Calculated properties

Q: What does DD-RSH-CAM give for YInGa2N4 in I-4 ((001) plane strained biaxially by -1.2%)?
A: The theoretical smallest direct gap is 3.014 eV.

Q: What does r2SCAN meta-GGA give for Li2Zn2PSb in R3m?
A: The elastic Debye temperature is 364.1 K.